Calculated properties

When cubic Cl6 Cs1 Ir1 Na1 Rb1 (F-43m, #216) is calculated with MACE-MPA-0+D3(BJ) (machine-learned potential) (remark: doubtful: the cell and its end members may not have kept one structure), the energy of mixing from Rb2NaIrCl6 and Cs2NaIrCl6 in the Fm-3m structure is 0.764 meV/atom.